Q: What does r2SCAN+U give for AlVO3 [P-1]?
A: The computed minimum vertical gap between the valence and conduction bands is 1.45 eV.

Q: What does hybrid DFT (HSE06) give for CdBaSbI [R-3m]?
A: The computed minimum vertical gap between the valence and conduction bands is 0.74 eV, the computed band gap with SOC is 0.52 eV and the computed direct band gap with SOC is 0.52 eV.

Q: What does hybrid DFT (HSE06) give for Sr2BaCs3Cl9 [P-3m1]?
A: The computed minimum vertical gap between the valence and conduction bands is 6.30 eV and the computed band gap with SOC is 6.19 eV.

Task: estimate the hybrid DFT (HSE06) result for ThInTlCl6 [P-31c].
Answer: computed minimum vertical gap between the valence and conduction bands 4.59 eV, computed band gap with SOC 4.26 eV and computed direct band gap with SOC 4.32 eV